According to GGA-PBEsol, wurtzite Al0.67Sc0.33N containing 16.7 at.% gallium relative to total cations ((0001) film, in-plane biaxial strain +1%, a single quasi-random Al24Sc16Ga8N48 configuration) (remark: the same calculation in r2SCAN+rVV10 missed its lab check) has an optical permittivity perpendicular to c of 5.63 and an optical permittivity along c of 5.95.

According to PBEsol on HSE06 geometries, H_i in 3C-SiC (3C polytype, charge 0, spin 1/2, about Cs symmetry, nucleus: C with 4 Si at 1.87 to 1.89 Å, 4.42 Å from the atom with the most spin, mean of 3 alike) (remark: this charge is never the stable one; the cell is far too small for this state) has an isotropic ¹³C hyperfine coupling a of 28.9 MHz, an axial ¹³C hyperfine coupling b (A∥ = a + 2b) of 0.24 MHz and a net spin on the atom (in its Voronoi cell) of 0.007 electrons.

According to RPBE, interstitial H at the coincidence interface of Si-terminated CoSi2(111) with β-Si3N4(0001) (one solute atom per 0.49 nm², matched at 4:1 surface cells, rotated by 0°, Si3N4 strained by -1.2% and -1.2%) (remark: the same calculation in r2SCAN missed its lab check; an idealized interface, with no sites tried inside the Si3N4; the fracture surfaces are metastable) has a Rice-Wang change in the work of separation per solute atom (negative if embrittling) (solute on the CoSi2 fracture surface) of 0.01 eV.

According to ωB97M-V//ωB97X-D3(BJ), the gas-phase dissociative ionization e⁻ + SnCl(OH)2 → Sn(OH)2 + Cl⁺ + 2 e⁻ (remark: not checked against measurements) has a thermochemical threshold energy at 0 K of 14.80 eV.

According to r²SCAN+rVV10//rev-vdW-DF2, adsorbed CH3CH(CH3)CH(CH3)CH3 on Ru(0001) (remark: the same calculation in rev-vdW-DF2 missed its lab check) has an adsorption energy (negative if bound) of -0.89 eV and a formation energy (against CH4(g) and H2(g)) of 2.70 eV.

According to r²SCAN, an O atom (bonded to 2 In and 1 Ga; 3.12 Å from the defect) at an O vacancy (charge +2; the missing O was bonded to 3 In; nearest metals In at 2.3 Å, In at 2.5 Å, In at 2.6 Å, In at 2.6 Å and Ga at 3.5 Å) in amorphous indium-gallium oxide (3:1 In:Ga) (remark: not checked against measurements; a learned potential made the glass; without the cell's charged background, about 0.2 eV higher per unit of positive charge; with the core hole its sign may differ) has an initial-state O 1s binding-energy shift (relative to its element's mean in the defect-free film) of -0.17 eV and an initial-state O 1s binding-energy shift (relative to the same atom without the defect) of 0.24 eV.

According to ωB97M-V//r²SCAN+rVV10, atomic N adsorbed on aminated monoclinic HfO2(001), with 3.8 bridging NH2 and 3.8 bridging OH per nm² (coverage 0.95 per nm²) (remark: not checked against measurements; the surface is metastable, as it has a lower form; at best metastable, as a reacted form is lower in r2SCAN+rVV10; a bond of the surface opens) has an adsorption energy (negative if bound) of -1.43 eV and an adsorption energy (against half a free N2 molecule) of 3.58 eV.

According to a mean-field microkinetic model on r²SCAN+rVV10//rev-vdW-DF2 (worse than guessing on published processes), thermal ALD of Ir on Ir(111) from Ir(acac)(CO)2, then CH3CH(CH3)OH (doses: 10 Pa for 2 s then 100 Pa for 10 s, with 5 s purges, acac: acetylacetonate) (remark: this model missed its lab check; the model has no sink for the precursor's carbon, so any that stays limits growth; no growth of Ir, with solid C favoured; that may be false, as this functional puts deposition too far uphill) has a net Ir growth per cycle (100 °C) of 0.00 atoms/nm², a net Ir growth per cycle (200 °C) of 0.00 atoms/nm² and a net Ir growth per cycle (300 °C) of 0.15 atoms/nm².

At the HSE06 on r²SCAN+rVV10 geometries level, zinc blende GaN with La on 16.7% of the cation sites (stress-free, one quasi-random Ga40La8N48 cell) (remark: not checked against measurements) shows an energy relative to the wurtzite phase of 45.9 meV per formula unit.

According to RPBE, GaAs (F-43m) (in biaxial tension in (110), equal strains in the plane, free along its normal) has a mean in-plane true stress (at 12% biaxial strain) of 8.92 GPa, a mean in-plane true stress (at 14% biaxial strain) of 9.28 GPa, a mean in-plane true stress (at 16% biaxial strain) of 9.39 GPa, a mean in-plane true stress (at 18% biaxial strain) of 9.35 GPa and a mean in-plane true stress (at 20% biaxial strain) of 9.06 GPa.

At the HSE06 on r²SCAN geometries level, a Ga atom (neighbours O at 1.85, 1.90 and 1.90 Å; nearest metal Zn at 2.89 Å; 1.77 Å from the defect) with the most spin in its sphere at an O vacancy (charge +1; the missing O was bonded to 2 Ga and 2 Zn; nearest metals Ga at 1.8 Å, Ga at 1.8 Å, Zn at 2.3 Å, Zn at 2.4 Å and Zn at 3.5 Å) in amorphous Ga-Zn oxide (Ga:Zn = 1:1) (remark: a learned potential made the glass; this form is never the stable one in HSE06) shows a net s spin on the atom (in its PAW sphere) of 0.104 electrons, a net p spin on the atom (in its PAW sphere) of 0.090 electrons and a net d spin on the atom (in its PAW sphere) of 0.014 electrons.

At the LAK on r²SCAN geometries level, an O atom (bonded to 1 In and 3 Zn; 3.86 Å from the defect) at an O vacancy holding one H (charge -1; as H on metal; the missing O was bonded to 1 Ga and 2 Zn; nearest metals Ga at 1.7 Å, Zn at 1.9 Å, Zn at 2.1 Å, Ga at 3.2 Å and Ga at 3.6 Å) in InGaZnO4 in the amorphous phase (remark: such values missed their lab check; a learned potential made the glass; it may ionize in a larger cell; metals trap two of the electrons, and in HSE06 such forms are almost never as stable as charge +1) shows a quadrupole coupling C_Q of ¹⁷O of -2.40 MHz.